Computed values

cuprite (Cu2O), +1.5% equibiaxial strain in (111); PET-MAD-S 1.6 (machine-learned potential); strain energy Es 0.937 meV atom⁻¹; mean in-plane normal stress in the tension-positive convention 0.761 GPa
In3GaP2As2 (Amm2), +1.12% shear strain between [100] and [010]; r2SCAN meta-GGA; strain energy Es 0.234 meV atom⁻¹; stress in shear 0.261 GPa
Pb5S3Se2 (R-3m), -1.5% uniaxial strain along [0001]; optB88-vdW; strain energy Es 1.026 meV atom⁻¹; longitudinal stress in uniaxial tension (+) or compression (−) -0.736 GPa
Cs2PoBrCl5 (I4mm), +1% equibiaxial strain in (100); r2SCAN meta-GGA; strain energy Es 0.450 meV atom⁻¹; mean in-plane normal stress in the tension-positive convention 0.216 GPa
AgTlTe (Pnma), +0.8% biaxial strain in the (001) plane; r2SCAN+rVV10; strain energy Es 0.317 meV atom⁻¹; mean in-plane normal stress in the tension-positive convention 0.225 GPa
Ga2SeS (R3m), +2% biaxial strain in the (0001) plane, other dimensions held; PET-OMAD-S+D3(BJ) (machine-learned potential); strain energy Es 7.049 meV atom⁻¹; mean in-plane normal stress in the tension-positive convention 2.522 GPa
6H-SiC (P63mc), +0.8% biaxial strain in the (0001) plane; DFT (PBEsol); strain energy Es 2.381 meV atom⁻¹; mean in-plane normal stress in the tension-positive convention 4.614 GPa
B19 RhMo, +2.4% strain along the [010] axis, no transverse cell relaxation; HISS (remark: doubtful); strain energy Es 14.68 meV atom⁻¹
hexagonal WSi2 (P6_222), -1% uniaxial strain parallel to [1-100]; DFT (PBEsol); strain energy Es 1.724 meV atom⁻¹; longitudinal stress in uniaxial tension (+) or compression (−) -4.211 GPa
ordered Al0.75Ga0.25P0.5As0.5 (Amm2), +1.6% strain along the [100] axis, no transverse cell relaxation; r2SCAN+D3(BJ); strain energy Es 2.674 meV atom⁻¹; longitudinal stress in uniaxial tension (+) or compression (−) 2.474 GPa
B3 MgSe, +1.2% equibiaxial strain in (111); r2SCAN meta-GGA; strain energy Es 2.131 meV atom⁻¹; mean in-plane normal stress in the tension-positive convention 1.096 GPa
ordered CdS0.25Se0.5Te0.25 (R3m), +2% equibiaxial strain in (10-10); DFT-LDA; strain energy Es 4.960 meV atom⁻¹; mean in-plane normal stress in the tension-positive convention 1.440 GPa
TiAl2 intermetallic (Cmmm), (100) in-plane biaxial strain of -3%, no out-of-plane cell relaxation; PET-MAD-S 1.6 (machine-learned potential); strain energy Es 22.80 meV atom⁻¹; mean in-plane normal stress in the tension-positive convention -8.357 GPa
anatase TiO2, -1.6% equibiaxial strain in (001); DFT (PBEsol); strain energy Es 5.111 meV atom⁻¹; mean in-plane normal stress in the tension-positive convention -4.337 GPa
beryllium zinc sulfide (BeZnS2) (P3m1), -3% strain along the [1-100] axis, no transverse cell relaxation; DFT (PBEsol); strain energy Es 7.581 meV atom⁻¹; longitudinal stress in uniaxial tension (+) or compression (−) -4.522 GPa
hexagonal delafossite CuScO2, +1% uniaxial strain parallel to [0001]; DFT (PBEsol); strain energy Es 1.207 meV atom⁻¹; longitudinal stress in uniaxial tension (+) or compression (−) 3.101 GPa